Calculated properties

PBEsol gives SnZn3Se2STe [Cm] a lowest q = 0 optical phonon frequency ν$_{opt}$ (minus sign if imaginary) of 58.45 cm^-1, an ε$_{∞}$ (isotropic average) of 10.11 and a long-wavelength refractive index n$_{∞}$ averaged over polarisation directions of 3.180. r²SCAN predicts that YScGe2O7 [C2] (-1.6% biaxial strain in the (001) plane) has a lowest q = 0 optical phonon frequency ν$_{opt}$ (minus sign if imaginary) of 77.25 cm^-1. PBEsol predicts that Ga$_{4}$Au$_{2}$YCa [Amm2, No. 38] has a lowest q = 0 optical phonon frequency ν$_{opt}$ (minus sign if imaginary) of 70.90 cm^-1, an e-ph coupling constant of 0.237 and an electron mean free path λ (300 K) of 12.24 nm. PBEsol gives Cd$_{3}$Hg$_{2}$S$_{4}$Se [R3m, No. 160] ((0001) biaxial strain, ε = +1%) a lowest q = 0 optical phonon frequency ν$_{opt}$ (minus sign if imaginary) of 21.07 cm^-1. PBEsol gives Sc$_{2}$Ga$_{2}$BN$_{5}$ [Imm2, No. 44] a lowest q = 0 optical phonon frequency ν$_{opt}$ (minus sign if imaginary) of -383.8 cm^-1, an ε$_{∞}$ (isotropic average) of 6.727 and a long-wavelength refractive index n$_{∞}$ averaged over polarisation directions of 2.594. r²SCAN predicts that MnCr$_{2}$ [Cmcm, No. 63] ((010) biaxial strain, ε = -0.8%) has a lowest q = 0 optical phonon frequency ν$_{opt}$ (minus sign if imaginary) of 145.2 cm^-1. HSE06+D3 gives carbon diselenide (CSe$_{2}$) [Cmce, No. 64] (at a pressure of 1.5 GPa) (remark: doubtful: two programs disagree under rVV10) a lowest q = 0 optical phonon frequency ν$_{opt}$ (minus sign if imaginary) of 32.98 cm^-1. PBEsol gives CdPd$_{2}$Pt [P4/mmm, No. 123] a lowest q = 0 optical phonon frequency ν$_{opt}$ (minus sign if imaginary) of 119.4 cm^-1. r2SCAN+D3(BJ) gives 2H-chromium disulfide a lowest q = 0 optical phonon frequency ν$_{opt}$ (minus sign if imaginary) of 26.04 cm^-1. r²SCAN predicts that kesterite CZTS ([001] axis strained uniaxially by +2%) has a lowest q = 0 optical phonon frequency ν$_{opt}$ (minus sign if imaginary) of 78.10 cm^-1. Stillinger-Weber (force field) gives Zn4SSeTe2 [Cm, monoclinic] a lowest q = 0 optical phonon frequency ν$_{opt}$ (minus sign if imaginary) of 78.92 cm^-1. r²SCAN predicts that Al4AsO3 [I4/mmm] has a lowest q = 0 optical phonon frequency ν$_{opt}$ (minus sign if imaginary) of -376.1 cm^-1.